compound, space group, case, theory, remark, ΔE_sub [eV]
Sc6AlN7, R-3, "P substituting for N (next to 6 Sc), 1 in 14", PBEsol, -, 3.76
tetragonal Al4Pd3PtLa2, "P-4m2, #115", "Ni replacing Al (site 2 of 3), site fraction 1/16", r2SCAN-L, doubtful: it includes the strain energy of another functional's geometry, 1.19
orthorhombic Zn2PdPt5, "Pbam, #55", "Cd replacing Zn, site fraction 1/8", PBEsol, -, 0.59
tetragonal AlPtRuTi, "P4mm, #99", "Sc replacing Ti, site fraction 1/8", HSE06, doubtful: it includes the strain energy of another functional's geometry, -0.44
trigonal PdZrAs, "P31m, #157", "Hf replacing Zr, site fraction 1/9", PBEsol, -, 0.39
trigonal Sn3Ge3Se5Te, "P3m1, #156", "Sb replacing Sn (site 2 of 3), site fraction 1/9", HSE06, doubtful: it includes the strain energy of another functional's geometry, 1.25
cubic Sn7Ru3, "Im-3m, #229", "Al replacing Sn (7-fold site), site fraction 1/28", r2SCAN, doubtful, 0.01
YCo2AlC, Cmcm, "Rh substituting for Co, 1 in 12", PET-OMat-S (machine-learned potential), -, -0.54